Compound & Symmetry & System & Theory & Remark & Result & lab value \\
\hline
ZnSn2O5 & Cmcm & start: r²SCAN & G0W0@r²SCAN & - & min. Eg^dir (G0W0, r2SCAN start) 3.57 eV; lowest direct bandgap relative to the fundamental bandgap (one-shot GW from r2SCAN) 0.25 eV & - \\
RbKLiAlAs2 & Cmce & (010) facet & HSE06, as a correction to r²SCAN+rVV10 & - & HSE06-calculated ionization energy (IE) 1.83 eV; electron affinity χ of the lowest-energy surface calculated with HSE06 -0.42 eV & - \\
CsLi2TlSiO4 & Ima2 & - & r²SCAN+rVV10 & - & theoretical band gap 3.4 eV & - \\
K2Ni2C6O15 & R-3c & - & r²SCAN+U & the magnetic order is undecided & max. atomic moment 1.74 μB; μ_0M_s 0.00 T; min(E_non-FM) − EFM 0.0 meV per magnetic atom & - \\
CdSiP2 & Pna2_1 & - & DFT-r2SCAN & - & ρ 3.94 g/cm3; formation energy ΔEcp relative to the most competing phases -111 meV/atom; crystal binding energy relative to isolated atoms 3.41 eV per atom & CdSiP2 (chalcopyrite, I-42d): density = 3.997 g/cm³ (X-ray) \\
CaO2 & C2/c & - & DFT-r2SCAN & - & shear modulus G 56 GPa; Young's modulus (Y) 141 GPa & - \\
RbHf9N10 & P-6m2 & - & DFT-r2SCAN & - & elongation of the equilibrium crystal habit 1; surface area fraction of the dominant form on the equilibrium crystal shape 81 %; formation energy of a 5 nm nanoparticle -1.689 eV per atom & - \\
VSbO4 & I41/amd & - & DD-r²SCANH with spin-orbit coupling & - & theoretical band gap 2.5 eV & - \\